DFT results

| compound | symmetry | method | result |
|---|---|---|---|
| TiNBr | #129 | r2SCAN meta-GGA | bulk modulus B0 29 GPa |
| Ti₄O₅N₂ | #2 | r2SCAN meta-GGA | shear modulus μ 102 GPa; Young's modulus (Y) 262 GPa |